rev-vdW-DF2 run on cyclo[CCH2CH2CHCHCH2CH2CH] on Rh(211) at a preadsorbed O coverage of 15.0 nm⁻², A = 1.07 nm² (remark: the surface itself rearranges; the search may have missed a lower arrangement of the layer) finished: shortest C-Rh distance (adsorbate C, surface Rh) = 2.04 angstrom, longest C-C bond length in the adsorbate = 1.56 angstrom